Calculated properties

Compound & System & Theory & Remark & l = 0 component of the spin population in the atom's PAW augmentation sphere [electrons] & p-projected spin density integrated over the atomic PAW sphere [electrons] \\
\hline
melt-quenched amorphous InGaZnO$_{4}$ (quench rate 3 K/ps) & O atom (neighbours Ga at 1.85 Å (which has 4 O), In at 2.14 Å (4 O), Zn at 2.17 Å (4 O), Zn at 2.48 Å (5 O); 1.66 Å from the defect) at an O vacancy (charge +1; the missing O was bonded to 1 In, 1 Ga and 1 Zn; nearest metals In at 1.8 Å, Ga at 2.2 Å, Zn at 2.2 Å, Zn at 2.8 Å and Ga at 3.0 Å) & HSE06 on r²SCAN geometries & a learned potential made the glass; it may ionize in a larger cell; this form is never the stable one in HSE06 & 0.010 & 0.063 \\